First-principles data

formula, system, functional, remark, "segregation energy at the most stable site, relative to a substitutional site in bulk Ru (negative = favorable segregation) [eV]"
W impurity at the Σ7 (213̄0)[0001] symmetric tilt grain boundary in hexagonal close-packed Ru, A = 0.61 nm² per solute, r²SCAN, this method missed its lab check, -0.34